First-principles data

Calculations on a neutral missing ruthenium atom (VRu) (next to 6 Ge, 6 Ru and 1 Si) in ordered RuGe<sub>0.75</sub>Si<sub>0.25</sub> (#146) (32-atom cell, from the pure elements) with PET-OMAD-S (machine-learned potential) yield a defect formation enthalpy ΔH<sub>f</sub> of 0.7 eV.
Calculations on a neutral copper antisite on the bismuth site (CuBi) in BiCu (#194) (32-atom cell, Bi-rich) with r²SCAN (remark: doubtful) yield a defect formation enthalpy ΔH<sub>f</sub> of 0.5 eV.
Calculations on a neutral indium self-interstitial (In<sub>i</sub>) in ordered InAs<sub>0.5</sub>Sb<sub>0.5</sub> (#156) (36-atom cell, from the pure elements) with MACE-MPA-0+D3(BJ) (machine-learned potential) yield a defect formation enthalpy ΔH<sub>f</sub> of 1.2 eV.
With optB86b-vdW, we obtain for a neutral missing boron atom (VB) in w-BN (#186) (48-atom cell, B-rich) (remark: doubtful: it includes the strain energy of another functional's geometry) a defect formation enthalpy ΔH<sub>f</sub> of 8.1 eV.
With PET-OMat-S (machine-learned potential), we obtain for a neutral missing sulfur atom (VS) (next to 3 Sn) in ordered Sn<sub>0.5</sub>Ge<sub>0.5</sub>S<sub>0.5</sub>Se<sub>0.5</sub> (#6) (32-atom cell, from the pure elements) (remark: doubtful: it includes the strain energy of another functional's geometry) a defect formation enthalpy ΔH<sub>f</sub> of 1.9 eV.
Calculations on a neutral interstitial hydrogen atom (H<sub>i</sub>) in HfSnSe<sub>4</sub> (#164) (24-atom cell, from the pure elements) with PBE+D3(BJ) yield a defect formation enthalpy ΔH<sub>f</sub> of 0.6 eV.
Calculations on a neutral missing tin atom (VSn) in Ni<sub>4</sub>Al<sub>3</sub>Sn (#229) (32-atom cell, from the pure elements) with LAK (remark: doubtful: it includes the strain energy of another functional's geometry) yield a defect formation enthalpy ΔH<sub>f</sub> of 0.5 eV.
Calculations on a neutral aluminum self-interstitial (Al<sub>i</sub>) in Ga<sub>2</sub>AlAsSb<sub>2</sub> (#8) (36-atom cell, from the pure elements) with GGA-PBE (remark: doubtful) yield a defect formation enthalpy ΔH<sub>f</sub> of 1.1 eV.
Calculations on a neutral O interstitial in ilmenite-type ZnTiO3 (R-3) (40-atom cell, from the pure elements) with GGA-PBE (remark: doubtful: it includes the strain energy of another functional's geometry) yield a defect formation enthalpy ΔH<sub>f</sub> of 2.2 eV.
With r²SCAN, we obtain for a neutral missing gallium atom (VGa) (site 2 of 4) in In<sub>2</sub>Ga<sub>4</sub>AsSb<sub>5</sub> (#6) (24-atom cell, from the pure elements) a defect formation enthalpy ΔH<sub>f</sub> of 2.6 eV.
With MACE-MPA-0 (machine-learned potential), we obtain for a neutral silicon antisite on the carbon site (SiC) (site 6 of 6) in PbSiC<sub>2</sub> (#156) (36-atom cell, from the pure elements) a defect formation enthalpy ΔH<sub>f</sub> of -0.4 eV.
Calculations on a neutral missing scandium atom (VSc) (site 1 of 2) in ordered Sc<sub>0.75</sub>Al<sub>0.25</sub>N (#12) (32-atom cell, from the pure elements) with SevenNet-l3i5 (machine-learned potential) yield a defect formation enthalpy ΔH<sub>f</sub> of 7.9 eV.
Calculations on a neutral missing hydrogen atom (VH) in Th<sub>2</sub>AlH<sub>4</sub> (#140) (42-atom cell, from the pure elements) with MACE-MPA-0 (machine-learned potential) yield a defect formation enthalpy ΔH<sub>f</sub> of 0.6 eV.
Calculations on a neutral missing indium atom (VIn) (site 2 of 2) in InSb-IV (#63) (24-atom cell, In-rich) with PET-OMAD-S (machine-learned potential) yield a defect formation enthalpy ΔH<sub>f</sub> of 0.6 eV.
Calculations on a neutral platinum self-interstitial (Pt<sub>i</sub>) in SnPt<sub>2</sub>S<sub>6</sub> (#164) (36-atom cell, from the pure elements) with r2SCAN+D3(BJ)-ATM (remark: doubtful: it relaxed to a cell whose proportions differ from the given one's by over 8%) yield a defect formation enthalpy ΔH<sub>f</sub> of 1.3 eV.
Calculations on a neutral Mn vacancy in MnO (R-3m) (28-atom cell, Mn-rich) with GGA-PBE yield a defect formation enthalpy ΔH<sub>f</sub> of 0.1 eV.
Calculations on a neutral Ta interstitial in ZrTaB2 (R-3m) (28-atom cell, from the pure elements) with GGA-PBE yield a defect formation enthalpy ΔH<sub>f</sub> of 4.3 eV.
Calculations on a neutral aluminum antisite on the silver site (AlAg) (site 2 of 2) in ordered AgAl<sub>0.5</sub>Ga<sub>0.5</sub>Se<sub>2</sub> (#82) (40-atom cell, from the pure elements) with PET-OMat-S (machine-learned potential) yield a defect formation enthalpy ΔH<sub>f</sub> of 0.7 eV.
Calculations on a neutral Ta-on-Ru antisite (site 1 of 2) in ScTaRu2Si2 (Pmn21) (24-atom cell, from the pure elements) with GGA-PBE yield a defect formation enthalpy ΔH<sub>f</sub> of 1.6 eV.
Calculations on a neutral missing oxygen atom (VO) in delafossite CuInO<sub>2</sub> (#166) (28-atom cell, from the pure elements) with GGA-PBE (remark: doubtful: it includes the strain energy of another functional's geometry) yield a defect formation enthalpy ΔH<sub>f</sub> of 3.2 eV.
With GGA-PBE, we obtain for a neutral missing indium atom (VIn) (next to 4 P) in ordered In<sub>0.6</sub>Ga<sub>0.4</sub>P<sub>0.6</sub>As<sub>0.4</sub> (#8) (30-atom cell, from the pure elements) a defect formation enthalpy ΔH<sub>f</sub> of 3.8 eV.
With r²SCAN, we obtain for a neutral interstitial oxygen atom (O<sub>i</sub>) in In<sub>5</sub>AlSb<sub>6</sub> (#25) (24-atom cell, from the pure elements) a defect formation enthalpy ΔH<sub>f</sub> of -2.2 eV.
Calculations on a neutral missing oxygen atom (VO) in dolomite-type BaB<sub>2</sub>TiO<sub>6</sub> (30-atom cell, from the pure elements) with GGA-PBEsol yield a defect formation enthalpy ΔH<sub>f</sub> of 6.0 eV.
Calculations on a neutral nitrogen self-interstitial (N<sub>i</sub>) in spinel Sn<sub>3</sub>N<sub>4</sub> (#227) (28-atom cell, Sn-rich) with MACE-MPA-0 (machine-learned potential) yield a defect formation enthalpy ΔH<sub>f</sub> of 2.9 eV.